First-principles data

Within LDA, a substitutional Br impurity at the S site (BrS) in P1 Pt1 S1 (space group P213) (1-in-16 replacement) is found to have a near-Fermi-level density of states (DOS, window half-width ≈ 0.4 eV) of 0.447 states/eV per atom. A substitutional Si impurity at the C site (SiC) (site 2 of 2) in C4 N1 Sc8 (space group R-3m) (x_Si = 6.25%) was studied in r2SCAN+rVV10 (remark: doubtful: the average over energy may be far from the value at the Fermi level itself, and can even change the other way), where its near-Fermi-level density of states (DOS, window half-width ≈ 0.4 eV) equals 0.524 states/eV per atom.